First-principles data

## hexagonal ZnKP (space group P6₃/mmc)
MACE-MPA-0 (machine-learned potential) results
lowest optical-branch frequency at the BZ center (negative for an imaginary mode): 46.83 cm-1

## hexagonal Hf₂MgC (space group P6₃/mmc)
PET-MAD-S 1.6 (machine-learned potential) results
formation enthalpy: -0.57 eV atom⁻¹

## ZrSn2S4Se2 (space group P3m1), +3% uniaxial strain along [11-20]
rVV10 results
volume per atom: 24.8 Å³ per atom

## ZrTiW4Mo6 (space group C2/m)
optPBE-vdW results
formation enthalpy: -0.06 eV atom⁻¹